{"formula": "TaRhZn", "sg": "P63/mmc", "xc": "r2SCAN", "field gradient Vzz (Zn) [×10²¹ V/m²]": 3.21, "field gradient's asymmetry (Zn)": 0.00, "quadrupole coupling size (Zn) [MHz]": 9.48, "highest NQR line (Zn) [MHz]": 2.84}
{"formula": "Sc2CSe", "sg": "#194", "xc": "r2SCAN", "field gradient Vzz (Sc) [×10²¹ V/m²]": 0.40, "field gradient's asymmetry (Sc)": 0.00, "quadrupole coupling size (Sc) [MHz]": 2.10, "highest NQR line (Sc) [MHz]": 0.450, "field gradient Vzz (C) [×10²¹ V/m²]": 0.27, "field gradient's asymmetry (C)": 0.00}
{"formula": "EuAtBr", "sg": "#62", "xc": "r2SCAN+rVV10", "field gradient Vzz (Br) [×10²¹ V/m²]": 4.47, "field gradient's asymmetry (Br)": 0.30, "quadrupole coupling size (Br) [MHz]": 33.4, "highest NQR line (Br) [MHz]": 16.9}
{"formula": "YRh2Si", "sg": "#63", "xc": "r2SCAN", "field gradient Vzz (Y) [×10²¹ V/m²]": -2.99, "field gradient's asymmetry (Y)": 0.42, "field gradient Vzz (Si) [×10²¹ V/m²]": -2.35, "field gradient's asymmetry (Si)": 0.07}
{"formula": "AgInTiTe3", "sg": "#11", "xc": "r2SCAN+rVV10", "field gradient Vzz (Ag) [×10²¹ V/m²]": -0.91, "field gradient's asymmetry (Ag)": 0.15, "field gradient Vzz (In) [×10²¹ V/m²]": 3.43, "field gradient's asymmetry (In)": 0.59, "quadrupole coupling size (In) [MHz]": 63.9, "highest NQR line (In) [MHz]": 10.4}
{"formula": "Hf2FeNi", "sg": "#123", "xc": "r2SCAN", "field gradient Vzz (Hf) [×10²¹ V/m²]": 3.01, "field gradient's asymmetry (Hf)": 0.00, "quadrupole coupling size (Hf) [MHz]": 245, "highest NQR line (Hf) [MHz]": 52.5, "field gradient Vzz (Fe) [×10²¹ V/m²]": 1.08, "field gradient's asymmetry (Fe)": 0.00}
{"formula": "Ni3VS4", "sg": "P-43m", "xc": "r2SCAN", "field gradient Vzz (Ni) [×10²¹ V/m²]": 1.95, "field gradient's asymmetry (Ni)": 0.00, "quadrupole coupling size (Ni) [MHz]": 7.63, "highest NQR line (Ni) [MHz]": 3.82, "field gradient Vzz (V) [×10²¹ V/m²]": 0.00, "field gradient Vzz (S) [×10²¹ V/m²]": -5.52}
{"formula": "La4AsP2O", "sg": "#63", "xc": "r2SCAN+rVV10", "field gradient Vzz (O) [×10²¹ V/m²]": 0.82, "field gradient's asymmetry (O)": 0.10, "quadrupole coupling size (O) [MHz]": 0.507, "highest NQR line (O) [MHz]": 0.152}
{"formula": "AgMgGe2O6", "sg": "#15", "xc": "r2SCAN", "field gradient Vzz (Ge) [×10²¹ V/m²]": -9.59, "field gradient's asymmetry (Ge)": 0.61, "quadrupole coupling size (Ge) [MHz]": 45.4, "highest NQR line (Ge) [MHz]": 7.34}
{"formula": "ordered Hg1.5Cd1.5SbBr3", "sg": "#164", "xc": "r2SCAN+rVV10", "field gradient Vzz (Sb) [×10²¹ V/m²]": -2.41, "field gradient's asymmetry (Sb)": 0.00, "quadrupole coupling size (Sb) [MHz]": 31.6, "highest NQR line (Sb) [MHz]": 9.49, "field gradient Vzz (Br) [×10²¹ V/m²]": 19.1, "field gradient's asymmetry (Br)": 0.89}
{"formula": "Ba2Y3Sn4", "sg": "#14", "xc": "r2SCAN", "field gradient Vzz (Ba) [×10²¹ V/m²]": 7.07, "field gradient's asymmetry (Ba)": 0.36, "quadrupole coupling size (Ba) [MHz]": 40.3, "highest NQR line (Ba) [MHz]": 20.6}
{"formula": "ordered ScTe0.5Se0.5", "sg": "#166", "xc": "r2SCAN", "field gradient Vzz (Sc) [×10²¹ V/m²]": 0.14, "field gradient's asymmetry (Sc)": 0.00, "quadrupole coupling size (Sc) [MHz]": 0.738, "highest NQR line (Sc) [MHz]": 0.158, "field gradient Vzz (Te) [×10²¹ V/m²]": 5.27, "field gradient's asymmetry (Te)": 0.00}
{"formula": "BiAl2Se4", "sg": "#126", "xc": "r2SCAN+rVV10", "field gradient Vzz (Bi) [×10²¹ V/m²]": -90.0, "field gradient's asymmetry (Bi)": 0.00, "quadrupole coupling size (Bi) [MHz]": 919, "highest NQR line (Bi) [MHz]": 153, "field gradient Vzz (Se) [×10²¹ V/m²]": -6.84, "field gradient's asymmetry (Se)": 0.34}
{"formula": "TlCaUCl6", "sg": "#163", "xc": "r2SCAN+U", "field gradient Vzz (Tl) [×10²¹ V/m²]": 0.39, "field gradient's asymmetry (Tl)": 0.00, "field gradient Vzz (Ca) [×10²¹ V/m²]": 0.28, "field gradient's asymmetry (Ca)": 0.00, "quadrupole coupling size (Ca) [MHz]": 0.273, "highest NQR line (Ca) [MHz]": 0.058}
{"formula": "Pt6AuGa", "sg": "#123", "xc": "r2SCAN", "field gradient Vzz (Ga) [×10²¹ V/m²]": -1.56, "field gradient's asymmetry (Ga)": 0.00, "quadrupole coupling size (Ga) [MHz]": 6.46, "highest NQR line (Ga) [MHz]": 3.23}
{"formula": "NH4HF2", "sg": "#53", "xc": "r2SCAN+rVV10", "field gradient Vzz (N) [×10²¹ V/m²]": 0.06, "field gradient's asymmetry (N)": 0.85, "quadrupole coupling size (N) [MHz]": 0.030, "highest NQR line (N) [MHz]": 0.029}
{"formula": "K3CaCe2S6", "sg": "#12", "xc": "r2SCAN+rVV10", "field gradient Vzz (Ca) [×10²¹ V/m²]": 1.04, "field gradient's asymmetry (Ca)": 0.06, "quadrupole coupling size (Ca) [MHz]": 1.03, "highest NQR line (Ca) [MHz]": 0.220}
{"formula": "Y3Rh4Sn", "sg": "#166", "xc": "r2SCAN", "field gradient Vzz (Sn) [×10²¹ V/m²]": -0.93, "field gradient's asymmetry (Sn)": 0.00}
{"formula": "MgTi3Zn4", "sg": "Pmmm", "xc": "r2SCAN", "field gradient Vzz (Mg) [×10²¹ V/m²]": 1.21, "field gradient's asymmetry (Mg)": 0.36, "quadrupole coupling size (Mg) [MHz]": 5.81, "highest NQR line (Mg) [MHz]": 1.70}
{"formula": "Ti5Si2Bi2", "sg": "#64", "xc": "r2SCAN", "field gradient Vzz (Si) [×10²¹ V/m²]": 1.62, "field gradient's asymmetry (Si)": 0.60, "field gradient Vzz (Bi) [×10²¹ V/m²]": 23.4, "field gradient's asymmetry (Bi)": 0.68, "quadrupole coupling size (Bi) [MHz]": 239, "highest NQR line (Bi) [MHz]": 38.3}
{"formula": "MgAgZnAl2", "sg": "#107", "xc": "r2SCAN", "field gradient Vzz (Mg) [×10²¹ V/m²]": 0.76, "field gradient's asymmetry (Mg)": 0.00, "quadrupole coupling size (Mg) [MHz]": 3.66, "highest NQR line (Mg) [MHz]": 1.10, "field gradient Vzz (Ag) [×10²¹ V/m²]": -10.9, "field gradient's asymmetry (Ag)": 0.00}
{"formula": "Y2Fe3Si5", "sg": "#72", "xc": "r2SCAN", "field gradient Vzz (Y) [×10²¹ V/m²]": 4.61, "field gradient's asymmetry (Y)": 0.18}
{"formula": "Zr2Ni3Pt3", "sg": "#47", "xc": "r2SCAN", "field gradient Vzz (Zr) [×10²¹ V/m²]": -2.17, "field gradient's asymmetry (Zr)": 0.93, "quadrupole coupling size (Zr) [MHz]": 9.23, "highest NQR line (Zr) [MHz]": 2.47}
{"formula": "Na3Bi2ScTe6", "sg": "#12", "xc": "r2SCAN+rVV10", "field gradient Vzz (Bi) [×10²¹ V/m²]": -1.00, "field gradient's asymmetry (Bi)": 0.91, "quadrupole coupling size (Bi) [MHz]": 10.2, "highest NQR line (Bi) [MHz]": 1.58, "field gradient Vzz (Sc) [×10²¹ V/m²]": -0.089, "field gradient's asymmetry (Sc)": 0.66}
{"formula": "La8Ga2Bi", "sg": "#12", "xc": "r2SCAN", "field gradient Vzz (Ga) [×10²¹ V/m²]": 2.19, "field gradient's asymmetry (Ga)": 0.35, "quadrupole coupling size (Ga) [MHz]": 9.04, "highest NQR line (Ga) [MHz]": 4.61, "field gradient Vzz (Bi) [×10²¹ V/m²]": -10.6, "field gradient's asymmetry (Bi)": 0.85}
{"formula": "RhAu2Zn8", "sg": "#12", "xc": "r2SCAN", "field gradient Vzz (Rh) [×10²¹ V/m²]": -5.33, "field gradient's asymmetry (Rh)": 0.14}
{"formula": "Sc2FeRu2Rh3B2", "sg": "Pbam", "xc": "r2SCAN", "field gradient Vzz (Sc) [×10²¹ V/m²]": -2.40, "field gradient's asymmetry (Sc)": 0.98, "quadrupole coupling size (Sc) [MHz]": 12.8, "highest NQR line (Sc) [MHz]": 2.46, "field gradient Vzz (Fe) [×10²¹ V/m²]": 1.59, "field gradient's asymmetry (Fe)": 0.33}
{"formula": "MgSnO3", "sg": "#140", "xc": "r2SCAN", "field gradient Vzz (Mg) [×10²¹ V/m²]": -2.33, "field gradient's asymmetry (Mg)": 0.00, "quadrupole coupling size (Mg) [MHz]": 11.2, "highest NQR line (Mg) [MHz]": 3.36, "field gradient Vzz (Sn) [×10²¹ V/m²]": -5.97, "field gradient's asymmetry (Sn)": 0.00}
{"formula": "Cr2FeB2", "sg": "#71", "xc": "r2SCAN", "field gradient Vzz (Cr) [×10²¹ V/m²]": 0.20, "field gradient's asymmetry (Cr)": 0.35, "quadrupole coupling size (Cr) [MHz]": 0.716, "highest NQR line (Cr) [MHz]": 0.365, "field gradient Vzz (Fe) [×10²¹ V/m²]": -0.78, "field gradient's asymmetry (Fe)": 0.29}
{"formula": "CaSc2SiN4", "sg": "Cmcm", "xc": "r2SCAN", "field gradient Vzz (Ca) [×10²¹ V/m²]": -1.33, "field gradient's asymmetry (Ca)": 0.36, "quadrupole coupling size (Ca) [MHz]": 1.31, "highest NQR line (Ca) [MHz]": 0.278, "field gradient Vzz (Sc) [×10²¹ V/m²]": 2.79, "field gradient's asymmetry (Sc)": 0.25}
{"formula": "TiV2Ni", "sg": "#99", "xc": "r2SCAN", "field gradient Vzz (Ti) [×10²¹ V/m²]": 1.08, "field gradient's asymmetry (Ti)": 0.00, "quadrupole coupling size (Ti) [MHz]": 6.43, "highest NQR line (Ti) [MHz]": 1.38, "field gradient Vzz (Ni) [×10²¹ V/m²]": -2.11, "field gradient's asymmetry (Ni)": 0.00}
{"formula": "Sr2Ca2In2N", "sg": "#141", "xc": "r2SCAN", "field gradient Vzz (Sr) [×10²¹ V/m²]": -6.69, "field gradient's asymmetry (Sr)": 0.03, "quadrupole coupling size (Sr) [MHz]": 49.3, "highest NQR line (Sr) [MHz]": 8.22, "field gradient Vzz (Ca) [×10²¹ V/m²]": -8.51, "field gradient's asymmetry (Ca)": 0.04}